formula & space group & method & remark & K/G & longitudinal sound velocity [km/s] & speed of sound (transverse waves) [km/s] & average acoustic velocity [km/s] & T_D [K] & minimum lattice thermal conductivity [W m⁻¹ K⁻¹] \\
\hline
ZrPd9Ga2 & P4/mmm, #123 & r2SCAN meta-GGA & metallic, and in good metals electrons carry most of the heat & 3.04 & 4.83 & 2.31 & 2.60 & 313 & 0.86 \\
Hg2GeSiAs4 & I-4, #82 & r2SCAN+rVV10 & - & 2.06 & 4.03 & 2.19 & 2.44 & 250 & 0.56 \\
Cd3PCl3 & P-3m1, #164 & r2SCAN+rVV10 & - & 3.15 & 3.67 & 1.74 & 1.95 & 197 & 0.46 \\
YPtAl5 & P4/mmm, #123 & r2SCAN meta-GGA & metallic, and in good metals electrons carry most of the heat & 1.50 & 5.96 & 3.54 & 3.92 & 443 & 1.0 \\
C12H40As2Mn3N8S8 & P-1, #2 & r2SCAN+rVV10 & - & 2.58 & 3.37 & 1.71 & 1.91 & 261 & 0.79 \\
Sc5IrAu4 & P4/mmm, #123 & r2SCAN meta-GGA & metallic, and in good metals electrons carry most of the heat & 3.29 & 4.08 & 1.90 & 2.14 & 239 & 0.62 \\
SmMgIn & P-62m, #189 & r2SCAN meta-GGA & metallic, and in good metals electrons carry most of the heat & 1.35 & 4.29 & 2.61 & 2.89 & 289 & 0.60 \\
Ti2PdZn5 & I4/mmm, #139 & r2SCAN meta-GGA & metallic, and in good metals electrons carry most of the heat & 2.09 & 5.15 & 2.78 & 3.11 & 378 & 1.0 \\
La3Rh2AgIn3 & P-62m, #189 & r2SCAN meta-GGA & metallic, and in good metals electrons carry most of the heat & 2.86 & 3.79 & 1.85 & 2.08 & 215 & 0.50 \\
La4MgZn5 & P4/mmm, #123 & r2SCAN meta-GGA & metallic, and in good metals electrons carry most of the heat & 2.33 & 3.56 & 1.86 & 2.08 & 212 & 0.48 \\
MnSb3 & Im-3, #204 & r2SCAN+rVV10 & metallic, and in good metals electrons carry most of the heat & 1.37 & 3.58 & 2.18 & 2.41 & 238 & 0.49 \\
InSbSe & Pm, #6 & r2SCAN+rVV10 & - & 2.00 & 2.63 & 1.44 & 1.61 & 148 & 0.30 \\
Ni3Cu3Ga2 & Pmmm, #47 & r2SCAN meta-GGA & metallic, and in good metals electrons carry most of the heat & 2.39 & 5.52 & 2.86 & 3.20 & 423 & 1.2 \\
Pd2AgAl3 & P4/mmm & r2SCAN meta-GGA & metallic, and in good metals electrons carry most of the heat & 2.95 & 5.31 & 2.56 & 2.88 & 350 & 0.96 \\
TiMn2Pd8 & C2/m, #12 & r2SCAN meta-GGA & metallic, and in good metals electrons carry most of the heat & 2.71 & 4.93 & 2.45 & 2.75 & 333 & 0.91 \\
HfCuZn & P-62m, #189 & r2SCAN meta-GGA & metallic, and in good metals electrons carry most of the heat & 2.14 & 4.57 & 2.45 & 2.74 & 326 & 0.84 \\
Sr2CuO2F2 & I4/mmm, #139 & r2SCAN meta-GGA & - & 2.61 & 5.40 & 2.72 & 3.05 & 376 & 1.0 \\
copper(I) hexafluorophosphate & Fm-3m, #225 & r2SCAN meta-GGA & - & 10.3 & 3.98 & 1.17 & 1.33 & 164 & 0.60 \\
HoAsSe & Pnma & r2SCAN meta-GGA & metallic, and in good metals electrons carry most of the heat & 1.50 & 4.40 & 2.62 & 2.90 & 308 & 0.68 \\
Cs3Bi2Cl9 & P-3m1 & r2SCAN+rVV10 & - & 1.86 & 2.58 & 1.44 & 1.61 & 149 & 0.30 \\
Y2Rh2Al & C2/c, #15 & r2SCAN meta-GGA & metallic, and in good metals electrons carry most of the heat & 3.31 & 4.73 & 2.20 & 2.47 & 270 & 0.68 \\
Ca4YMg5 & P4/mmm, #123 & r2SCAN meta-GGA & metallic, and in good metals electrons carry most of the heat & 1.62 & 5.14 & 2.99 & 3.32 & 316 & 0.63 \\
Y6AsTe3Se2 & C2/m, #12 & r2SCAN+rVV10 & metallic, and in good metals electrons carry most of the heat & 1.84 & 4.61 & 2.59 & 2.88 & 288 & 0.61 \\
Sr2CoIrSi2 & P-4m2, #115 & r2SCAN+rVV10 & metallic, and in good metals electrons carry most of the heat & 1.27 & 3.93 & 2.43 & 2.68 & 279 & 0.60 \\